- Cl6 In1 Mn1 Na1 [#102]: r²SCAN+U+rVV10 mean Bader basin volume V_Bader of Na 8.5 Å^3, mean Bader basin volume V_Bader of Mn 11.5 Å^3, mean Bader basin volume V_Bader of In 13.7 Å^3, mean Bader basin volume V_Bader of Cl 30.4 Å^3
- Ba2 Cu2 O11 Tb2 Ti2 [#123]: r²SCAN μ_net without 4f moments 0.00 μB per formula unit
- Cd1 Cl6 Rb1 Tl1 [#149]: r²SCAN+rVV10 DOS-weighted average of E − E_VBM over occupied Cd 4d states -6.16 eV, number of electrons in occupied 3p states per Cl atom 5.5, DOS-weighted average of E − E_VBM over occupied Cl 3p states -1.02 eV
- Cs2 Fe1 S4 V1 [#70]: r²SCAN+rVV10 number of electrons in occupied 3p states per S atom 4.8, DOS-weighted average of E − E_VBM over occupied S 3p states -2.83 eV
- Cl5 In1 Mg1 Mn1 [#15]: r²SCAN+U+rVV10 E_f -1.60 eV per atom
- Cl6 Li1 Pb1 V1 [#149]: r²SCAN+U E_hull 25 meV atom⁻¹, crystal density 3.59 g/cm³, formation enthalpy with spin-orbit coupling -1.522 eV per atom
- Au1 Hf2 Ti1 [#123]: r²SCAN orbital-resolved DOS at EF for Hf 5d (eV⁻¹ per Hf atom) 0.99, orbital-resolved DOS at EF for Ti 3d (eV⁻¹ per Ti atom) 0.82, orbital-resolved DOS at EF for Au 5d (eV⁻¹ per Au atom) 0.061
- AgZnNi2F8 [C2/m]: r²SCAN+U number of electrons in occupied 4d states per Ag atom 9.3, DOS-weighted average of E − E_VBM over occupied Ag 4d states -2.44 eV, number of electrons in occupied 3d states per Zn atom 10, DOS-weighted average of E − E_VBM over occupied Zn 3d states -3.65 eV, number of electrons in occupied 3d states per Ni atom 8.1, DOS-weighted average of E − E_VBM over occupied Ni 3d states -2.32 eV